DFT results

crystal; symmetry; functional; remark; K/G; speed of sound (longitudinal) [km s⁻¹]; shear wave velocity [km s⁻¹]; Debye sound velocity vD [km s⁻¹]; θD [K]; minimum lattice thermal conductivity κ_min [W/m·K]
CaMgRhIn3; Pmma, no. 51; r2SCAN; metallic, and in good metals electrons carry most of the heat; 1.88; 4.10; 2.29; 2.55; 270; 0.61
hexagonal LaBr3; -; r2SCAN+rVV10; -; 2.00; 3.31; 1.81; 2.02; 192; 0.39
Y5Ir4Ge10; P4/mbm, no. 127; r2SCAN; metallic, and in good metals electrons carry most of the heat; 2.12; 4.82; 2.60; 2.90; 323; 0.78
Y4RhAl12; Im-3m, no. 229; r2SCAN; metallic, and in good metals electrons carry most of the heat; 1.29; 6.71; 4.15; 4.57; 513; 1.2
NiGaV3Se8; R3m; r2SCAN; -; 1.76; 4.31; 2.45; 2.73; 295; 0.68
Zr2Cu2Si3; Cmcm, no. 63; r2SCAN; metallic, and in good metals electrons carry most of the heat; 1.99; 6.45; 3.53; 3.94; 474; 1.2
KNaThF6; P-3, no. 147; r2SCAN; -; 2.31; 3.78; 1.98; 2.22; 268; 0.71
SrNi2Ge; Pmmn, no. 59; r2SCAN; metallic, and in good metals electrons carry most of the heat; 2.35; 4.33; 2.26; 2.53; 282; 0.69
Ti3MoNi; Cmcm, no. 63; r2SCAN; metallic, and in good metals electrons carry most of the heat; 2.21; 6.18; 3.28; 3.67; 444; 1.2
YFeB2; Pnma, no. 62; r2SCAN; metallic, and in good metals electrons carry most of the heat; 1.19; 6.98; 4.40; 4.84; 632; 1.7
C8H12HgN2S2; C2/c, no. 15; r2SCAN+rVV10; -; 2.57; 3.08; 1.56; 1.75; 240; 0.73
Ca2CuGeSi2; Fmmm, no. 69; r2SCAN; metallic, and in good metals electrons carry most of the heat; 1.28; 6.24; 3.86; 4.25; 462; 1.0